* orthorhombic Nb$_{4}$GaC$_{2}$ (Cmcm), isolated Al solute atom: DFT (r2SCAN) E$_{sol}$(Al) -0.16 eV, Al dissolution enthalpy under solute-saturated conditions 0.32 eV, misfit volume of Al 0.9 Å^3